tetragonal CoPtNi2Cu4 [I4mm, tetragonal]
functional: PET-OMat-S (machine-learned potential)
remark: without LO-TO splitting
highest-frequency Γ mode without LO–TO splitting: 259 cm-1

RbGdSeS [P2/m]
functional: PBEsol
lowest zone-centre optic mode frequency (negative when imaginary): 51.31 cm-1

Pt5CdSi [P4/mmm]
functional: optB88-vdW
lowest zone-centre optic mode frequency (negative when imaginary): 55.63 cm-1

trigonal InSiO3 [P-31m, trigonal]
functional: HSE06
electron effective mass m*: 0.35 m0

Rh6SnPb [Cm]
functional: HSE06
remark: doubtful: it includes the strain energy of another functional's geometry
energy relative to the Cmmm ordering: -2.357 meV atom⁻¹

rhombohedral TaV3O8 [R-3, rhombohedral]
functional: vdW-DF-C09
enthalpy of formation: -2.64 eV atom⁻¹

SbNi8CuSn2 [P3m1]
functional: PBEsol
volume: 12.6 A^3/atom

Cu9In2Ge [P4/mmm], -1% biaxial strain in the (110) plane
functional: PET-OMAD-S (machine-learned potential)
E(ε) − E(0): 1.472 meV atom⁻¹
⟨σ∥⟩ (tension positive): -1.799 GPa